{"compound": "wurtzite beryllium oxide", "space_group": "P6₃mc", "system": "vacancy on the O sublattice, charge state +2, free-carrier scattering neglected, defect concentration 1 × 10²⁰ cm⁻³, directionally averaged", "method": "r2SCAN + T-matrix and Boltzmann transport", "remark": "this method missed its lab check on dopants that give free carriers; the defect's scattering is probably a little low; a lower structure may have been missed; this charge state may not be the stable one", "200 K lattice thermal conductivity [W/(m K)]": 236, "400 K lattice thermal conductivity [W/(m K)]": 125, "600 K lattice thermal conductivity [W/(m K)]": 89.1}
{"compound": "gallium nitride", "system": "interstitial hydrogen atom, charge state -1, free-carrier scattering neglected, defect concentration 1 × 10²⁰ cm⁻³, directionally averaged", "method": "PBEsol (partly with r2SCAN force constants) + T-matrix and Boltzmann transport", "remark": "the same calculation in r2SCAN missed its lab check on dopants that give free carriers; the defect's scattering is probably a little low", "200 K lattice thermal conductivity [W/(m K)]": 228, "400 K lattice thermal conductivity [W/(m K)]": 114, "600 K lattice thermal conductivity [W/(m K)]": 77.2}
{"compound": "diamond-cubic Ge", "space_group": "Fd-3m", "system": "interstitial F, charge -1, no free-carrier scattering, 1e20 defects/cm³", "method": "r2SCAN + T-matrix and Boltzmann transport", "remark": "this method missed its lab check on dopants that give free carriers", "200 K lattice thermal conductivity [W/(m K)]": 73.8, "400 K lattice thermal conductivity [W/(m K)]": 37.2, "600 K lattice thermal conductivity [W/(m K)]": 24.7}
{"compound": "zinc oxide", "system": "zinc-site aluminum, charge state +1, free-carrier scattering neglected, defect concentration 1 × 10²⁰ cm⁻³, directionally averaged", "method": "PBEsol (partly with r2SCAN force constants) + T-matrix and Boltzmann transport", "remark": "the same calculation in r2SCAN missed its lab check on dopants that give free carriers; the defect's scattering is probably a little low", "200 K lattice thermal conductivity [W/(m K)]": 61.9, "400 K lattice thermal conductivity [W/(m K)]": 27.9, "600 K lattice thermal conductivity [W/(m K)]": 17.2}
{"compound": "aluminum nitride", "system": "nitrogen-site oxygen, charge state +1, free-carrier scattering neglected, defect concentration 1 × 10²⁰ cm⁻³, directionally averaged", "method": "PBEsol (partly with r2SCAN force constants) + T-matrix and Boltzmann transport", "remark": "the same calculation in r2SCAN missed its lab check on dopants that give free carriers; the defect's scattering is probably a little low", "200 K lattice thermal conductivity [W/(m K)]": 515, "400 K lattice thermal conductivity [W/(m K)]": 184, "600 K lattice thermal conductivity [W/(m K)]": 112}
{"compound": "zinc-blende boron arsenide", "system": "arsenic-site selenium, +1 charge state, 1 × 10²⁰ defects per cm³, excluding phonon scattering by free carriers", "method": "HSE06 (partly with r2SCAN force constants) + T-matrix and Boltzmann transport", "remark": "the same calculation in r2SCAN missed its lab check on dopants that give free carriers", "200 K lattice thermal conductivity [W/(m K)]": 1110, "400 K lattice thermal conductivity [W/(m K)]": 646, "600 K lattice thermal conductivity [W/(m K)]": 401}
{"compound": "indium phosphide", "system": "indium-site lead, +1 charge state, 1 × 10²⁰ defects per cm³, excluding phonon scattering by free carriers", "method": "r2SCAN + T-matrix and Boltzmann transport", "remark": "this method missed its lab check on dopants that give free carriers; the defect's scattering is probably a little low", "200 K lattice thermal conductivity [W/(m K)]": 40.0, "400 K lattice thermal conductivity [W/(m K)]": 22.2, "600 K lattice thermal conductivity [W/(m K)]": 15.1}
{"compound": "corundum (alumina)", "system": "aluminum-site lanthanum, 1 x 10^20 uncharged defects per cm³, lanthanum relaxed away from the ideal site, mean over crystal directions", "method": "HSE06 (partly with r2SCAN force constants) + T-matrix and Boltzmann transport", "remark": "the same calculation in r2SCAN missed its lab check; may not be converged in the phonon mesh", "200 K lattice thermal conductivity [W/(m K)]": 38.8, "400 K lattice thermal conductivity [W/(m K)]": 19.1, "600 K lattice thermal conductivity [W/(m K)]": 13.4}
{"compound": "MgO", "space_group": "Fm-3m", "system": "Pt on Mg's site, charge +2, no free-carrier scattering, 1e20 defects/cm³", "method": "HSE06 (partly with r2SCAN force constants) + T-matrix and Boltzmann transport", "remark": "the same calculation in r2SCAN missed its lab check on dopants that give free carriers; the defect's scattering is probably a little low", "200 K lattice thermal conductivity [W/(m K)]": 47.8, "400 K lattice thermal conductivity [W/(m K)]": 28.6, "600 K lattice thermal conductivity [W/(m K)]": 19.6}
{"compound": "β-silicon nitride", "system": "silicon-site carbon, charge state 0, defect concentration 1×10²⁰ cm⁻³, orientational average", "method": "HSE06 (partly with r2SCAN force constants) + T-matrix and Boltzmann transport", "remark": "the same calculation in r2SCAN missed its lab check; this method makes the pure crystal's conductivity far too high", "200 K lattice thermal conductivity [W/(m K)]": 256, "400 K lattice thermal conductivity [W/(m K)]": 112, "600 K lattice thermal conductivity [W/(m K)]": 70.9}
{"compound": "c-boron nitride", "system": "boron-site germanium, +1 charge state, 1 × 10²⁰ defects per cm³, excluding phonon scattering by free carriers", "method": "PBEsol (partly with r2SCAN force constants) + T-matrix and Boltzmann transport", "remark": "the same calculation in r2SCAN missed its lab check on dopants that give free carriers; the defect's scattering is probably a little low; from a small supercell, whose images affect the defect strongly", "200 K lattice thermal conductivity [W/(m K)]": 524, "400 K lattice thermal conductivity [W/(m K)]": 321, "600 K lattice thermal conductivity [W/(m K)]": 271}
{"compound": "carbon", "space_group": "Fd3̄m", "system": "substitutional aluminum, defect conc. 1E20/cm3, q = +1, 2 unpaired e⁻, excl. free-carrier scattering", "method": "HSE06 (partly with r2SCAN force constants) + T-matrix and Boltzmann transport", "remark": "the same calculation in r2SCAN missed its lab check on dopants that give free carriers; leaves out scattering by the defect's spin or reorientation; rough, as its spin state depends on the k-points", "200 K lattice thermal conductivity [W/(m K)]": 1380, "400 K lattice thermal conductivity [W/(m K)]": 549, "600 K lattice thermal conductivity [W/(m K)]": 450}
{"compound": "4H-silicon carbide", "system": "silicon-site zinc, 4H, Si(h) site, neutral charge state, 2 unpaired electrons, defect concentration 1×10²⁰ cm⁻³, directionally averaged", "method": "HSE06 (partly with r2SCAN force constants) + T-matrix and Boltzmann transport", "remark": "the same calculation in r2SCAN missed its lab check; leaves out scattering by the defect's spin or reorientation; rough, as its electronic state depends on the k-points", "200 K lattice thermal conductivity [W/(m K)]": 272, "400 K lattice thermal conductivity [W/(m K)]": 127, "600 K lattice thermal conductivity [W/(m K)]": 88.6}
{"compound": "zinc-blende GeSi", "space_group": "F4̄3m", "system": "germanium-site niobium, ordered supercell, defect charge +1, Nb displaced from the lattice site after relaxation, defect density 1e20 cm^-3, excluding scattering by free carriers", "method": "r2SCAN + T-matrix and Boltzmann transport", "remark": "this method missed its lab check on dopants that give free carriers; the real, disordered material conducts heat much less well", "200 K lattice thermal conductivity [W/(m K)]": 61.4, "400 K lattice thermal conductivity [W/(m K)]": 36.8, "600 K lattice thermal conductivity [W/(m K)]": 28.1}
{"compound": "alpha-Ga2O3", "space_group": "R-3c", "system": "Ti on Ga's site, charge +1, no free-carrier scattering, 1e20 defects/cm³, averaged over directions", "method": "r2SCAN + T-matrix and Boltzmann transport", "remark": "this method missed its lab check on dopants that give free carriers; the defect's scattering is probably a little low", "200 K lattice thermal conductivity [W/(m K)]": 26.7, "400 K lattice thermal conductivity [W/(m K)]": 11.4, "600 K lattice thermal conductivity [W/(m K)]": 7.42}
{"compound": "monoclinic hafnium oxide", "system": "oxygen-site hydrogen, H displaced from the 3-coordinated O site on relaxation, 1×10²⁰ defects per cm³ of charge -1, orientation average, excluding phonon scattering by free carriers", "method": "PBEsol (partly with r2SCAN force constants) + T-matrix and Boltzmann transport", "remark": "the same calculation in r2SCAN missed its lab check on dopants that give free carriers; the defect's scattering is probably a little low; the change in the bonds probably reaches beyond the atoms calculated; the host's anharmonic force constants fit less well than usual; rough, as an atom is too loosely held to be harmonic", "200 K lattice thermal conductivity [W/(m K)]": 14.7, "400 K lattice thermal conductivity [W/(m K)]": 7.87, "600 K lattice thermal conductivity [W/(m K)]": 5.59}